{"formula": "zinc-blende ZnS", "sg": "F-43m", "case": "Rh_Zn, atoms exchanged with reservoirs of the pure elements", "xc": "HSE06", "remark": "a hybrid suits this metal reservoir poorly; not checked against measurements", "ΔHf (EF = E_VBM + Eg/2) [eV]": 2.13, "most stable charge state with the Fermi level at midgap [e]": 0.00, "formation energy at the VBM for charge state +1 [eV]": 1.65, "formation energy at the VBM for charge state 0 [eV]": 2.13, "formation energy at the VBM for charge state -1 [eV]": 4.47}
{"formula": "cubic InAl3As4", "sg": "P-43m", "case": "Sr_In, ordered compound, μi set to the pure elements", "xc": "r2SCAN with HSE06 band edges", "remark": "not checked against measurements", "ΔHf (EF = E_VBM + Eg/2) [eV]": 0.51, "most stable charge state with the Fermi level at midgap [e]": -1}
{"formula": "1T-HfS2", "sg": "P-3m1", "case": "Be on Hf's site, with the pure elements as reservoirs", "xc": "rev-vdW-DF2 with HSE06 band edges", "remark": "not checked against measurements", "ΔHf (EF = E_VBM + Eg/2) [eV]": 4.38, "most stable charge state with the Fermi level at midgap [e]": -2}
{"formula": "ceria (CeO2)", "sg": "Fm-3m", "case": "Au on Ce's site, with the pure elements as reservoirs", "xc": "r2SCAN with HSE06 band edges", "remark": "not checked against measurements", "ΔHf (EF = E_VBM + Eg/2) [eV]": 12.53, "most stable charge state with the Fermi level at midgap [e]": -1}
{"formula": "cubic boron arsenide", "case": "Li_B, atoms exchanged with reservoirs of the pure elements", "xc": "HSE06", "remark": "not checked against measurements", "ΔHf (EF = E_VBM + Eg/2) [eV]": 2.11, "most stable charge state with the Fermi level at midgap [e]": -2, "formation energy at the VBM for charge state +1 [eV]": 2.40, "formation energy at the VBM for charge state -1 [eV]": 3.09, "formation energy at the VBM for charge state -2 [eV]": 3.94}
{"formula": "tetragonal GaAlSb2", "sg": "P-4m2", "case": "Ir_Ga, ordered compound, μi set to the pure elements", "xc": "HSE06", "remark": "a lower state may be missing; a hybrid suits this metal reservoir poorly; not checked against measurements", "ΔHf (EF = E_VBM + Eg/2) [eV]": 2.12, "most stable charge state with the Fermi level at midgap [e]": 0.00, "formation energy at the VBM for charge state +1 [eV]": 1.82, "formation energy at the VBM for charge state 0 [eV]": 2.12}
{"formula": "triclinic Ge4SeS3", "sg": "P-1", "case": "As_Se, ordered compound, μi set to the pure elements", "xc": "rev-vdW-DF2 with HSE06 band edges", "remark": "not checked against measurements", "ΔHf (EF = E_VBM + Eg/2) [eV]": 0.87, "most stable charge state with the Fermi level at midgap [e]": -1}
{"formula": "rhombohedral bismuth telluride", "case": "As_i, atoms exchanged with reservoirs of the pure elements", "xc": "HSE06", "remark": "a lower state may be missing; not checked against measurements", "ΔHf (EF = E_VBM + Eg/2) [eV]": 1.70, "formation energy at the VBM for charge state +3 [eV]": 0.40}